When FeGe2 (Fmmm) (+2% biaxial strain in the (110) plane, other dimensions held) is calculated with DFT-PBE (remark: doubtful: the run may have ended in a false, metastable or unconverged electronic or spin state), the density of states within about 0.4 eV of the Fermi level is 0.487 states/eV per atom and the largest spin moment on one atom is 1.393 μB. In experiments on unstrained FeGe2 (I4/mcm), the ordered moment is 1 μB (for Fe, 4.2 K, approximate).
When PbSn3Ge4Si4 (Cm, #8) (+1% uniaxial strain along [010], other dimensions held) is calculated with rev-vdW-DF2, the density of states within about 0.4 eV of the Fermi level is 0.067 states/eV per atom.
We ran optB88-vdW on Sn4Si4C5Ge3 (P3m1) and found that its density of states within about 0.4 eV of the Fermi level is 0.188 states/eV per atom.
When HfNb2V3N6 (P3m1) (+2% uniaxial strain along [11-20]) is calculated with DFT-PBEsol, the density of states within about 0.4 eV of the Fermi level is 0.412 states/eV per atom.